Computed values

PBEsol on HSE06 geometries gives a defect pair of interstitial H and Mg substituting for Al (H_i–Mg_Al) in 2H-AlN (q = -1, S = 1/2, approximate Cs symmetry) (remark: this charge is never the stable one) a sum of Al atomic spin populations of 0.11 electrons, a sum of H atomic spin populations of 0.47 electrons, a sum of Mg atomic spin populations of 0.00 electrons and a sum of N atomic spin populations of 0.42 electrons.

r2SCAN+rVV10//rev-vdW-DF2 predicts that the loss of one I atom from adsorbed SiClI2 to the Si/Ti-terminated Ti5Si3(0001) surface, leaving SiClI* and I* (remark: the same calculation in rev-vdW-DF2 missed its lab check; run without spin, with rev-vdW-DF2's change with spin added; the program warned about an electronic state) has a forward activation barrier from the adsorbed reactant of 0.71 eV.

hybrid DFT (HSE06) predicts that vanadium substituting for Si in β-Si3N4 (space group P6_3/m) (charge 0, spin 1/2, about Cs symmetry, nucleus: N with 2 Si at 1.72 Å and 1 V at 1.87 Å, 1.87 Å from the atom with the most spin) has a site-projected net spin of p character (PAW sphere) of 0.009 electrons.

PBEsol ΔSCF on r2SCAN+rVV10 geometries predicts that a C atom (bonded to H, O and 2 C) of intact adsorbed iPrOH on monoclinic HfO2(001) after fluorination, with 7.6 F atoms/nm² in bridge sites (areal coverage of 0.95 per square nanometer) (remark: not checked against measurements; one of several forms of this termination; the surface is metastable, as it has a lower form) has a carbon 1s core-level binding-energy shift relative to carbon bonded to H, O and 2 carbon in gaseous 2-propanol of 0.05 eV.

harmonic transition-state theory on optB88-vdW//rev-vdW-DF2 gives HfF4* + SiCl3* → HfF3* + SiCl3F* on the Si-terminated HfSi(210) surface, Miller indices referred to axes b < c < a (remark: the same calculation in rev-vdW-DF2 missed its lab check on barriers; further bonds break past the saddle) a log10 of the forward rate constant in s⁻¹ at 200 °C, per site at unit coverages of -10.2, a log10 of the forward rate constant in s⁻¹ at 300 °C, per site at unit coverages of -5.9, a log10 of the forward rate constant in s⁻¹ at 400 °C, per site at unit coverages of -2.9 and a lg(k_rev/s⁻¹) at 300 °C, site-normalised, unit coverages of 13.1.

rev-vdW-DF2 gives CH3 adsorbed on the (111) surface of Ir precovered with 2.5 Me-amd per nm² (1.61 nm² cell, Me-amd: N,N'-dimethylacetamidinate) (remark: this method missed its lab check on clean surfaces) an adsorption energy ΔE_ads (exothermic negative) of -2.19 eV.

rev-vdW-DF2 predicts that an adlayer of atomic Cl on Al/Cu-terminated η2-CuAl(001) (axes b < c < a) (1.23 nm² cell) has a work function at an adsorbate density of 0.8 nm⁻² of 4.57 eV, a mean atoms-in-molecules (Bader) net charge per adsorbate at 0.8 per square nanometre of -0.84 e, a work function at an adsorbate density of 4.1 nm⁻² of 5.92 eV, a mean atoms-in-molecules (Bader) net charge per adsorbate at 4.1 per square nanometre of -0.80 e, a work function at an adsorbate density of 5.7 nm⁻² of 5.96 eV and a mean atoms-in-molecules (Bader) net charge per adsorbate at 5.7 per square nanometre of -0.78 e.

HSE06 on r2SCAN geometries gives an O atom (bonded to 3 Ga; 3.71 Å from the defect) at an O vacancy holding one H (charge -1; as H on metal; the missing O was bonded to 2 Ga and 1 Zn; nearest metals Ga at 1.3 Å, Ga at 1.7 Å, Zn at 2.1 Å, Ga at 3.0 Å and Ga at 3.5 Å) in amorphous indium gallium zinc oxide with an atomic ratio of In:Ga:Zn = 1:4:1 (remark: such values missed their lab check; a learned potential made the glass; metals trap two of the electrons, and in HSE06 such forms are almost never as stable as charge +1) a nuclear quadrupole coupling constant C_Q of ¹⁷O of 5.35 MHz.